1. indium gallium aluminum telluride InGa2Al3Te6, cadmium substituting for gallium (CdGa) in a sheet, 1 out of 6: DFT (r2SCAN) total spin moment per cell 1 Bohr magnetons, largest atomic spin magnetic moment 0.122 Bohr magnetons